Task: estimate the r2SCAN+SOC result for TiWCoPt in Pmmm, no. 47.
Answer: density of states within about 0.4 eV of the Fermi level 0.811 states/eV per atom

Q: What does DFT-HSE06 give for MgV4O10 in Amm2, no. 38?
A: The density of states within about 0.4 eV of the Fermi level is 0.000 states/eV per atom and the largest spin moment on one atom is 0.769 μB.

Task: estimate the DFT-PBEsol result for Hf6CN2 in P-31m, no. 162.
Answer: density of states within about 0.2 eV of the Fermi level 0.867 states/eV per atom

Q: What does HSE03 give for a neutral Au-site vacancy in La2AuCu2 in P4/mbm, no. 127 (30-atom host supercell)?
A: The density of states within about 0.4 eV of the Fermi level is 0.687 states/eV per atom.

Task: estimate the PET-OMat-S (machine-learned potential) result for Ag4Cd2Ge2SeSTe6 in Pm, no. 6.
Answer: energy of formation -0.20 eV per atom

Task: estimate the DFT-PBEsol result for AuSn2Sb (11-20) in R-3m, no. 166 (6.3 Å thin film).
Answer: surface energy 0.63 J/m²

Q: What does PBEsol+SOC give for Pd2NiAu in R-3m?
A: The density of states within about 0.2 eV of the Fermi level is 1.278 states/eV per atom, the largest spin moment on one atom is 0.858 μB and the largest orbital moment on one atom, in size is 0.094 μB.

Task: estimate the SCAN result for Ag substituting for Ni in NiZnAs in F-43m, no. 216 (substitution level 1/8) (remark: doubtful: it includes the strain energy of another functional's geometry).
Answer: substitution energy 1.21 eV

Task: estimate the DFT-HSE06 result for Sc6AlN7 (001) in C2/m, no. 12 (13.8 Å thin film).
Answer: mean distance to the nearest neighbour 2.097 Å, distance between the film's outermost nuclei 12.70 Å and shortest distance between two atoms 2.001 Å

Q: What does DFT-r2SCAN give for a neutral Ru-on-Ta antisite defect in TaRuRh2 in P4/mmm, no. 123 (32-atom host supercell)?
A: The mean outward shift of the defect site's first shell of neighbours is -0.039 Å and the largest shift of a host atom is 0.043 Å.

Task: estimate the CHGNet 0.3.0 (machine-learned potential) result for hcp Al (10-11) (19.6 Å thin film).
Answer: surface energy 0.44 J/m²
In the lab, Al (Fm-3m) shows a mean surface energy of 0.98 J/m² (solid-vapor surface).

Task: estimate the DFT-HSE06 result for Ti8Ir2Ga (110) in C2/m, no. 12 (4.1 Å thin film).
Answer: computed band gap 0.00 eV

Q: What does DFT-r2SCAN give for Ti4NbGa3 (101) in I4/mcm, no. 140 (11.2 Å thin film)?
A: The work function is 3.96 eV.

Task: estimate the PET-OMat-S (machine-learned potential) result for Ba4Pd4Li3AgZn4 in R3m, no. 160.
Answer: shear modulus (Hill average) 12.94 GPa, Young's modulus (Hill average) 34.63 GPa, elastic constant C11 67.21 GPa, elastic constant C12 36.13 GPa, elastic constant C13 18.91 GPa and elastic constant C33 47.96 GPa

Q: What does r2SCAN+D3(BJ) give for a substitutional Br dopant in Ge (substitution level 1/54)?
A: The computed gap between filled and empty levels is 0.000 eV.

Q: What does DFT-PBEsol give for Ca3Mg2In2 (001) in Immm, no. 71 (10.5 Å thin film)?
A: The work function is 2.60 eV.

Task: estimate the DFT-PBEsol result for Sr2Ir2CuSi3 (010) in Amm2, no. 38 (10.5 Å thin film).
Answer: density of states within about 0.2 eV of the Fermi level 0.581 states/eV per atom

Q: What does DFT-r2SCAN give for the (101) surface of Ti2Ge in I4/mcm (11.7 Å film)?
A: The computed band gap is 0.00 eV.

Task: estimate the SevenNet-0 (machine-learned potential) result for Pd substituting for Rh in LiZrRhSn in F-43m, no. 216 (substitution level 1/8).
Answer: substitution energy 0.07 eV

Q: What does vdW-DF3-opt2 give for a neutral La-site vacancy in MgLaPtGe2 in I-4m2, no. 119 (relative to the pure elements, supercell of 25 atoms) (remark: doubtful: it includes the strain energy of another functional's geometry)?
A: The defect formation energy is 4.30 eV.

Q: What does DFT-PBEsol give for BaSiTe3 (010) in P-1, no. 2 (7.7 Å thin film)?
A: The surface energy is 0.24 J/m².

Task: estimate the LDA (VWN) result for Pd substituting for Nb in NbRh3 in Pm-3m (12.5% Pd).
Answer: density of states within about 0.4 eV of the Fermi level 0.851 states/eV per atom

Q: What does DFT-HSE06 give for the (10-10) surface of Sc3PtGa2Al3 in P-62m (11.5 Å film) (remark: doubtful: it includes the strain energy of another functional's geometry)?
A: The surface energy is 1.79 J/m².

Q: What does DFT-PBEsol give for a film with its surfaces parallel to the (110) planes of ScPt2In (thickness ~9 Å, Mg replacing the outermost In atoms)?
A: The mean distance to the nearest neighbour is 2.702 Å, the height between the outermost atoms is 7.243 Å and the distance from a replaced site to the nearest atom of the rest of the film is 2.769 Å.